Computed values

Formula & Space group & Case & Method & Formation energy per atom [eV atom⁻¹] & experiment \\
\hline
In2Se2S & Cc, No. 9 & - & r2SCAN meta-GGA & -0.7 & - \\
Tm2Te5 & Cmcm, No. 63 & - & r²SCAN+D4 & -1.1 & - \\
La2Rh4In3 & Cmce, No. 64 & - & r2SCAN meta-GGA & -0.7 & - \\
AgCuSO4 & Fdd2, No. 43 & no spin & HSE06 hybrid DFT & -1.0 & - \\
Ni2ZnP & Pnma & - & r2SCAN meta-GGA & -0.4 & - \\
ordered CdSe0.2S0.8 & R3m, No. 160 & - & r²SCAN+rVV10 & -0.8 & - \\
calcite-type FeBO3 & R-3c & - & r²SCAN+U+rVV10 & -2.2 & - \\
Ti3Nb3Sn2 & R32, No. 155 & - & r2SCAN meta-GGA & -0.3 & - \\
CaAu3Ga3 & P21/m & - & r2SCAN meta-GGA & -0.5 & - \\
Nb2Co3Ge & P63/mmc, No. 194 & - & DFT (PBEsol) & -0.4 & - \\
Cr2Rh3 & Cmcm, No. 63 & - & r²SCAN+rVV10 & -0.1 & - \\
PbBi12O20 & I23 & - & r2SCAN meta-GGA & -1.3 & - \\
Mn5Fe & C2/m, No. 12 & - & r2SCAN meta-GGA & 0.0 & - \\
ScNiSi & Pnma, No. 62 & - & r2SCAN meta-GGA & -0.9 & - \\
Sc4BSe3 & Cmmm, No. 65 & - & r²SCAN+rVV10 & -1.6 & - \\
HgTe & F-43m & no spin & r²SCAN+rVV10 & -0.2 & HgTe (F-43m): formation enthalpy -33.9 kJ/mol (298 K) \\
CuSi2P3 & Cc & - & r2SCAN meta-GGA & -0.3 & - \\
RbK2ScV2O8 & P-3m1, No. 164 & - & r2SCAN meta-GGA & -2.8 & - \\
Y7V8SbO32 & I-4 & - & r²SCANh & -3.1 & - \\
InGaAl2O6 & C2/c & - & r2SCAN meta-GGA & -2.5 & - \\
BaLa2ZnS5 & I4/mcm, No. 140 & - & HSE06 hybrid DFT & -2.1 & - \\
Ga2Si2O7 & C2/c, No. 15 & - & HSE06 hybrid DFT & -2.5 & - \\
Bi2TeS5 & Pbam & - & r²SCAN+rVV10 & -0.2 & - \\
TbNi4B & P6/mmm, No. 191 & - & r2SCAN meta-GGA & -0.5 & - \\